[binary-encounter-Bethe (BEB) theory on G0W0 levels//ωB97X-D3(BJ)] gaseous RuMe3, name: trimethylruthenium (remark: not checked against measurements): electron-impact ionisation rate coefficient for Maxwellian electrons at kT = 2 eV = 1e-15 m³/s, electron-impact ionisation rate coefficient for Maxwellian electrons at kT = 3 eV = 6.3e-15 m³/s, electron-impact ionisation rate coefficient for Maxwellian electrons at kT = 5 eV = 3.3e-14 m³/s, electron-impact ionisation rate coefficient for Maxwellian electrons at kT = 10 eV = 1.5e-13 m³/s
[DFT-HSE06] 4H-SiC, Si on the C site adjacent to a Mg-for-Si substitution, on the hexagonal site of Si and the quasi-cubic site of C, magnetic moment 1 μB at charge +1 and 0 μB at charge 0, metastable configuration at charge 0 (remark: it has rearranged away from the named sites; one charge is never the lowest (negative U); such values missed their lab check): E(q = +1, Req of q = 0) − E(q = +1, Req of q = +1) = 0.53 eV, dimensionless Huang–Rhys coupling constant S for the defect relaxing in charge state +1 from its charge 0 geometry = 19, effective phonon energy at charge +1, +1/0 configuration coordinate = 24 meV, E(q = 0, Req of q = +1) − E(q = 0, Req of q = 0) = 0.74 eV, dimensionless Huang–Rhys coupling constant S for the defect relaxing in charge state 0 from its charge +1 geometry = 28, effective phonon energy at charge 0, +1/0 configuration coordinate = 24 meV
[BEEF-vdW on rev-vdW-DF2 geometries] bare Rh(111) surface, ordered monolayer of the carboxylic acid C12H25NO2 (R-COOH → RCOO* + ½ H2, R = 11-aminoundecyl), coverage 5.36 molecules nm⁻², 1 per surface cell (remark: this kind of calculation missed its lab check; such changes were mostly too negative): WF shift vs. uncoated substrate = -1.90 eV
[RPBE//r²SCAN+rVV10] (110) surface of diamond covered with hydrogen except at the reaction site, reaction CH3* + H* → CH4(g) (recombinative desorption) at two bonded surface atoms (C-CH3 and C-H), slab model with a 1.07 nm² lateral cell (remark: not checked against measurements): net reaction energy to the desorbed, separated products = 1.11 eV, reaction energy to the adsorbed products, before desorption = 1.18 eV, desorption energy of the gaseous product = -0.07 eV